Calculated properties

We ran G0W0@ωB97X-D3(BJ)//ωB97X-D3(BJ) on gaseous MgCl(NHtBu) (name: (tert-butylamido)chloromagnesium) and found that its vertical ionization energy from occupied level 1 (counted from the HOMO, degenerate levels as one) is 8.3 eV. We ran G0W0@ωB97X-D3(BJ)//ωB97X-D3(BJ) on gaseous MoCl5(NHMe2) (name: pentachloro(dimethylamine)molybdenum) (remark: not checked against measurements) and found that its vertical ionization energy from occupied level 1 (counted from the HOMO, degenerate levels as one) is 9.0 eV, its vertical ionization energy from occupied level 2 (counted from the HOMO, degenerate levels as one) is 10.3 eV, its vertical ionization energy from occupied level 3 (counted from the HOMO, degenerate levels as one) is 10.6 eV, its vertical ionization energy from occupied level 4 (counted from the HOMO, degenerate levels as one) is 11.0 eV, its vertical ionization energy from occupied level 5 (counted from the HOMO, degenerate levels as one) is 11.1 eV and its vertical ionization energy from occupied level 6 (counted from the HOMO, degenerate levels as one) is 11.2 eV. We ran G0W0@ωB97X-D3(BJ)//ωB97X-D3(BJ) on gaseous GaH(OMe)2 (name: hydridodimethoxogallium) and found that its vertical ionization energy from occupied level 1 (counted from the HOMO, degenerate levels as one) is 10.3 eV. We ran G0W0@ωB97X-D3(BJ)//ωB97X-D3(BJ) on gaseous SiMe3(NHSiMe3) (name: hexamethyldisilazane (HMDS)) and found that its vertical ionization energy from occupied level 1 (counted from the HOMO, degenerate levels as one) is 9.1 eV, its vertical ionization energy from occupied level 2 (counted from the HOMO, degenerate levels as one) is 10.8 eV, its vertical ionization energy from occupied level 3 (counted from the HOMO, degenerate levels as one) is 11.5 eV, its vertical ionization energy from occupied level 4 (counted from the HOMO, degenerate levels as one) is 11.9 eV, its vertical ionization energy from occupied level 5 (counted from the HOMO, degenerate levels as one) is 13.5 eV and its vertical ionization energy from occupied level 6 (counted from the HOMO, degenerate levels as one) is 13.8 eV.